Computed values

A surface Ga atom (bonded to 3 O, and to Mo of the adsorbate; level with the adsorbate-free surface's top heavy atom) beside intact adsorbed Mo(CO)6 on bare β-Ga2O3(010) (coverage 0.73 per nm²) was studied in r2SCAN ΔSCF on r2SCAN+rVV10 geometries (remark: its lab check passed, but had no case like this; the surface is metastable, as it has a lower form; its calibration, in a metal, may not carry over), where its binding energy E_b of the gallium 2p3/2 level with respect to the vacuum level of the surface without adsorbates (calibrated to one measured line) equals 1123.89 eV.

Ru(C2H8N2)3³⁺ (aq) (octahedral, doublet, ligand bound by 6 amine N; ligand, in any protonation state: ethylenediamine) was studied in B3LYP-D4/C-PCM with no outer waters, where its N–H distance for the bond involving the most positive hydrogen atom equals 1.026 angstrom, its ZPE correction equals 925.8 kJ/mol and its CN_Ru equals 6.

Within DFT-HSE06, Lu on Hf's site next to Y on Hf's site in monoclinic HfO2 [P21/c] (charge -1, spin 1/2, about C1 symmetry, nucleus: Lu with 7 O at 2.16 to 2.29 Å, part of the defect, 2.24 Å from the atom with the most spin) (remark: this charge is never the stable one) is found to have a spin-up minus spin-down electron count in the atom's Voronoi cell of -0.002 electrons, an integrated s spin density inside the atomic PAW sphere of -0.001 electrons, a p contribution to the site's PAW-sphere spin magnetisation of -0.001 electrons, a d-orbital spin population in the atom's PAW sphere of -0.007 electrons and a f-projected spin magnetization within the atom's PAW sphere of 0.005 electrons.

interstitial O near the interface of amorphous HfO2 on amorphous Al2O3 (1.7 Å into the amorphous Al2O3 from interface 1, bonded to 2 Al + 1 Hf at charge +2, bonded to 3 Al at charge -2) was studied in DFT-r2SCAN (remark: one site in one model; includes a wider rearrangement of the stack; its depth differs with its charge; the same calculation in HSE06 missed its lab check), where its E_t − E_v (0/-2), a-HfO2 equals 1.20 eV.

Within DFT-r2SCAN, a Ca-on-Ga substitution neighboring a Ge-on-Ga substitution in α-GaN (charge state 0) is found to have a Bader effective charge of an individual N atom at a distance of 1.3 Å from the defect center of -1.67 e, a Bader effective charge of an individual N atom at a distance of 2.0 Å from the defect center of -1.61 e, a mean Bader charge per atom for 2 N atoms lying 2.8 Å from the defect center of -1.67 e, a Bader effective charge of an individual Ga atom at a distance of 2.8 Å from the defect center of 1.61 e, a mean Bader charge per atom for 2 N atoms lying 3.1 Å from the defect center of -1.61 e and a Bader effective charge of an individual Ga atom at a distance of 3.5 Å from the defect center of 1.61 e.

Within PBEsol on HSE06 geometries, a Ni-on-Al substitution in α-Al2O3 [R-3c] (charge -2, spin 1/2, about C1 symmetry, nucleus: Al with 6 O at 1.81 to 2.07 Å, 2.76 Å from the atom with the most spin) (remark: the isotropic part lacks core polarization) is found to have an isotropic hyperfine parameter a for ²⁷Al of -2.25 MHz and a b(²⁷Al) = (A_∥ − A_iso)/2 of 0.90 MHz.

A vacancy of B next to interstitial H in BN [F-43m] (charge +1, spin 3/2, about C3v symmetry, nucleus: B with 4 N at 1.55 to 1.56 Å, 3.12 Å from the atom with the most spin, mean of 3 alike) was studied in DFT-HSE06 (remark: a state with opposed spins is lower; not HSE06's ground state), where its ¹¹B nuclear quadrupole coupling eQV_zz/h equals 0.27 MHz, its asymmetry parameter η equals 0.36, its spin-up minus spin-down electron count in the atom's Voronoi cell equals 0.000 electrons and its integrated s spin density inside the atomic PAW sphere equals -0.001 electrons.

C on a lattice site neighboring Cl in an interstitial position in Si-I (M_tot = 1 μ_B at q = 0, M_tot = 0 μ_B at q = -1, metastable state at q = -1) was studied in DFT-HSE06 (remark: one charge would lose its carrier to a band; such barriers missed their lab check, and real ones can be far lower), where its classical barrier to electron trapping by the defect in charge state 0, from configuration-coordinate curves equals 0.08 eV and its Marcus barrier for conduction-band electron capture by the 0 charge state equals 0.07 eV.

Within HSE06 ΔSCF on r2SCAN+rVV10 geometries, a C atom (bonded to O and 2 C, and to P of the surface) of intact adsorbed hexafluoroacetylacetone (enol) on bare InP(110) (coverage 0.68 per nm²) (remark: its lab check passed, but had no case like this) is found to have a binding energy E_b of the carbon 1s level with respect to the vacuum level of the surface without adsorbates (calibrated to one measured line) of 291.92 eV.

Within r2SCAN+rVV10, the added Co atom (originally bonded to 4 Cl) carrying 2 NH3 on CoCl2(10-14) surface with one added formula unit of CoCl2 (cell area 1.49 nm²) is found to have a Co Bader charge of 1.23 e, a total Bader charge of the ligands of 0.21 e, an outward movement of the Co atom of 0.54 angstrom, a d_min(Co–surface) of 2.36 angstrom and a number of remaining Co–surface bonds of 3.

Within DD-PBE0 on HSE06 geometries, a N-on-O substitution neighboring a Zr-on-Si substitution in alpha-quartz SiO2 [P3_221] (charge +2, spin 1/2, about C1 symmetry, nucleus: Si with 3 O at 1.58 to 1.69 Å and 1 N at 1.79 Å, 1.79 Å from the atom with the most spin) (remark: the isotropic part lacks core polarization) is found to have a Fermi-contact hyperfine coupling a for silicon-29 of 19.1 MHz and a ²⁹Si dipolar hyperfine coupling T (A∥ = a_iso + 2T) of -1.60 MHz.

Within r2SCAN+rVV10, the etch step (*Si)Ge(OH)3 + H2O(g) + H2O(g) → *SiH + Ge(OH)4(g) + H2O(g) (H2O breaking the last Ge-Si back bond, with a second H2O as the proton's relay; once the site has reacted with 2 H2O) on Si0.5Ge0.5(100)-(2×1), with one H on each dimer atom (at the Ge that starts bonded to O at 1.78, O at 1.79, O at 1.80 and Si at 2.40 Å, whose 2.40 Å bond breaks, 1.22 nm² cell) (remark: one random arrangement of the alloy; the relay never takes the proton) is found to have a ZPE correction to the activation energy from the adsorbed state of -0.05 eV and a ZPE correction to the transition-state energy relative to the separated reactants of 0.15 eV.

The aluminum recoil atom in cubic AlSb [F-43m] (primary knock-on atom with 4 bonds to Sb, initial kinetic energy 15.7 eV, directed along [1 1 0.17], 28° from head-on with a bonded neighbor, aimed 0.5 Å wide of the Al atom 4.3 Å ahead, one 144-atom simulation at 0 K) was studied in DFT-r2SCAN (remark: not checked against measurements), where its total formation energy of the relaxed residual defects equals 2.57 eV.

Within r2SCAN+rVV10, a-Si3N4 with F and NH (rearranged) plus 6.9 adsorbed HF per nm² (cell area 1.16 nm²) (remark: a rebuilt layer, which a real surface needn't reach; from a provisional projection; one patch of a glass that a learned potential made) is found to have a mean Si–N back-bond ICOHP on the unmodified surface (bonds that stay intact, surface Si later lifted and bonded to 2 added F) of -8.08 eV and a mean ICOHP of unbroken Si–N backbonds after surface modification (lifted surface Si bound to 2 added F) of -8.75 eV.

Within DFT-HSE06, N on As's site with added H near the interface of Al2O3 on As-terminated In0.5Ga0.5As(001) (depth 3.8 Å in the In0.5Ga0.5As, upper As-terminated (001) face against Al2O3, interface 1) (remark: one site in one model; one charge is only metastable; this method missed its lab check) is found to have a thermodynamic charge transition level ε(+1/0) referenced to the In0.5Ga0.5As valence band maximum of 0.75 eV.

an interstitial Co atom in densified a-SiO2 (charge state q = +1, arithmetic mean over cells) was studied in PBEsol on r2SCAN geometries (remark: not checked against measurements; the glass is a bond-switching model), where its energy barrier to migrate 10 Å from the most stable site equals 0.68 eV.

a single Ti adatom on Rh(111) was studied in RPBE (remark: the same calculation in r2SCAN+rVV10 missed its lab check on barriers), where its E_a for hopping along the fast-diffusion direction equals 0.282 eV.

Within rev-vdW-DF2, Co(iPr-amd)2 adsorbed on Co/Si-terminated CoSi(100) precovered with 20.5 Co per nm² (1.56 nm² cell, iPr-amd: N,N'-diisopropylacetamidinate) is found to have a total net Bader charge summed over the adsorbate atoms of -0.63 e, an adsorption-induced work function shift Δφ of -1.45 eV and a maximum harmonic vibrational wavenumber of the adsorbate of 3099 cm^-1.

Within HSE06-D3(BJ)//r2SCAN+rVV10, the reaction O-H* + ZrCp(NMe2)3 → O-Zr(C5H5)(NMe2)2* + HNMe2 (first ligand exchange) on hydroxylated monoclinic ZrO2(-111) with 2.3 terminal OH, 2.3 bridging OH and 2.3 H2O per nm² (surface supercell of 1.33 nm²) (remark: not checked against measurements; includes a rearrangement after desorption) is found to have an energy needed to release the adsorbed product into the gas phase of -0.37 eV.

Within BEEF-vdW on rescaled rev-vdW-DF2 geometries, Zr-for-Si substitution at one site in the top plane of the Si-terminated MnP-type RhSi(011) surface (axis convention b < a < c) (remark: the same calculation in rev-vdW-DF2 missed its lab check on pure metals; reference state: a whole plane shifted sideways, so it may depend on the slab's size) is found to have a segregation energy E_seg with respect to the same type of site at a depth of 4.2 Å (negative if this site is favoured) of -1.04 eV.

Within ωB97M-V/SMD//B3LYP-D4, aqueous-phase HF2⁻-induced Zn–O cleavage of Zn(OH)(H2O)2–OGa(OH)2(H2O) (a cluster representing an oxide of In, Ga, Zn or Sn, such as IGZO or ITO) (pathway other than the lowest located, new ligand first coordinates at the metal center, 3 additional waters treated explicitly, 1 molar etchant) (remark: this method missed its lab check; the metal has fewer neighbors than in many solids, so may react far more easily than its film; the metal may hold too few waters; ωB97M-V's barriers on metals are below measured ones; forms with a further bridge, which can be much lower, were left out) is found to have a maximum Gibbs energy rise from the reactants or any minimum to a later transition state at 25 °C of 37.3 kJ/mol.

rock salt AlN with C on 2.08% of the anion sites and O on 2.08% of the anion sites (unstrained Al48CN46O supercell) was studied in DFT-PBEsol (remark: the same calculation in HSE06 missed its lab check), where its calculated E_gap (counting any defect levels) equals 4.25 eV.

Si2H6 decomposition (Si2H6* → 2 SiH3*) on Si-terminated tetragonal WSi2(112) predosed with 16.9 F per nm² (A = 1.24 nm²) was studied in RPBE//rev-vdW-DF2 (remark: not checked against measurements; the surface itself rearranges; the layer rearranges into a lower form than its reference; the layer rearranges into a higher form than its reference, and a lower one may exist; the layer has a lower arrangement that the search missed; may include a further rebuilding of the surface), where its energy of reaction with all species adsorbed separately equals 1.87 eV.

Vacancy-mediated migration of Zr in hexagonal VN [P-6m2] (on the V sublattice, in a pair with one V vacancy) was studied in optB86b-vdW on r2SCAN geometries (remark: not checked against measurements; a structure wasn't relaxed in its final electronic state), where its solute–vacancy binding energy (positive = attractive) equals 0.96 eV.